First-principles data

Al₂BiSbTi₈ in P1̄; revTPSS (remark: doubtful: it includes the strain energy of another functional's geometry); E_form -0.33 eV per atom
ClH₂K₃ in P3̄m1; SevenNet-0 (machine-learned potential); E_form -0.78 eV per atom
In₂NV₂ in R3̄m; HSE06; E_form -0.51 eV per atom
Zr2TiC3 in I4/mmm; HSE06 (remark: doubtful: it includes the strain energy of another functional's geometry); E_form -0.93 eV per atom
ZrMoPt4 in Pmmm; PBEsol; E_form -0.66 eV per atom
As₃In₄P in Pm; optPBE-vdW; E_form -0.21 eV per atom
Al₄P₅Sc in I4̄; LDA; E_form -0.63 eV per atom
LaPt₃Rh₂ in Cmmm; BEEF-vdW; E_form -0.62 eV per atom
MgSSe₄Zn₄ in I4̄m2; HSE06; E_form -0.99 eV per atom
CoGe2Al6 in P-62m; BEEF-vdW; E_form -0.12 eV per atom
N₄SiSn₂ in P2₁/m; PET-MAD-S 1.6 (machine-learned potential); E_form -0.21 eV per atom
A15 Mo₃Sn; SG4; E_form -0.03 eV per atom